Calculated properties

[DFT-r2SCAN] In3SiO6 (R-3): spread of SC gap Δ(k) over the FS, r2SCAN = 9 %, coherence length ξ of the defect-free superconductor calculated with the r2SCAN functional = 87 nm, intrinsic London penetration depth calculated with r²SCAN = 83 nm, r2SCAN-calculated λ × mean-squared phonon energy = 746 meV², ω_log = 22.3 meV
[r2SCAN+U] NiZn2SeO6 (R3), (2-1-13) surface plane (remark: may be polar): surface energy γ = 1.11 J m-2
[DFT-HSE06] CrAgF6 (P-1): calculated direct gap Eg^dir = 2.45 eV
[DFT-HSE06] ZnNdKTe3 (Cmcm) (remark: 4f levels left out): calculated Eg = 1.94 eV
[DFT-HSE06] VCu3Ba2S6 (C2/c): calculated Eg = 1.54 eV
[r2SCAN+rVV10] Mg8Dy3 (R-3m) (remark: 4f moments left out): net magnetization = 0.00 μ_B/atom
[r2SCAN+rVV10, from the Fermi surface] ZrHSe (Cm): mean plasma frequency = 0.86 eV
[r2SCAN, for the best-conducting or the mean polarisation] Co2U3Si7 (Cmmm) (remark: above a zero of ε1 at 0.34 eV that is too damped to count): lowest plasmon energy for the electric field along the most conductive direction or averaged over directions = 17.70 eV
[HSE06 with spin-orbit coupling where it matters, over all directions] HfZnN2 (P3m1): electron effective mass = 0.88 m_0
[revTPSS] Ta2Co6B (Fm-3m): calculated Eg = 0.00 eV
[r2SCAN+U] calcite-type VBO3 (R-3c): MFP above which phonons contribute half of κL at 300 K from the Boltzmann transport equation with r²SCAN+U = 42.8 nm, four-phonon scattering fraction for heat-carrying modes at 300 K from the Boltzmann transport equation with r2SCAN+U = 3.4 %
[vdW-DF3-opt2] Sc4NCl5 (C2/m): volume = 18.6 A^3/atom